Computed values

crystal, symmetry, case, theory, remark, interstitial I–vacancy binding energy without zero-point correction (positive = attractive) [eV], "I–vacancy binding energy (relative to interstitial I, positive for attraction, with r2SCAN ZPE correction) [eV]"
TiAlN₂, I4₁/amd, "I trapped at a vacancy of Al, I next to 6 N and 1 Ti, one Ti atom moved from its own site to a site of Al", r²SCAN+rVV10 on rescaled r²SCAN geometries, "not checked against measurements; the small cell strains the interstitial, raising its energy; the lone vacancy reconstructs, with one Ti atom moved from its own site to a site of Al", 4.23, 4.23